compound  symmetry  functional  result
TiAgZn₃P₄  #215  r2SCAN meta-GGA  lattice constant a 5.624 Å
In₂AlP₂As  #156  DFT (PBE)  lattice constant a 4.153 Å; lattice constant c 10.21 Å; density 4.285 g/cm³; mean distance to the nearest neighbour 2.499 Å; shortest distance between two atoms 2.374 Å